Simulation summary

Compound & Symmetry & Case & Method & Remark & Overall reaction energy per atom removed [eV] \\
\hline
periodic bulk crystal of Al2O3 & R-3c & etch reaction 1/2 Al2O3(s) + 3 CH3COOH(g) → Al(CH3COO)3(g) + 1.5 H2O(g) & RPBE//r2SCAN+rVV10 & only r2SCAN+rVV10 has a lab check's verdict & 0.02 \\
a-AlF3 & - & reaction Al* + 3 F* + 2 CH4(g) → Al vacancy + AlF(CH3)2(g) + 2 HF(g) at a top Al atom (originally bonded to 5 F), 1.39 nm² cell & ωB97M-V//r2SCAN+rVV10 & r2SCAN+rVV10 missed its lab check on which materials etch; one site of one small amorphous model & 7.87 \\